| formula | symmetry | case | method | result |
|---|---|---|---|---|
| trigonal Bi2 O14 Sb1 Se2 V1 | P-31c, #163 | - | r2SCAN+rVV10 | formation energy -1.29 eV per atom |
| (11-24)-oriented trigonal Bi1 Ga1 O6 Te1 surface | P-31c, #163 | - | r2SCAN meta-GGA | surface energy 0.91 J/m² |
| monoclinic Ca6 Hf1 O32 Sc15 Th2 | Pm, #6 | neutral Va_O, O-rich conditions | r2SCAN meta-GGA | formation energy 6.33 eV |
| CsBa4Ge3 | I4/mcm | (102) surface | r2SCAN+rVV10 | surface energy 0.54 J/m² |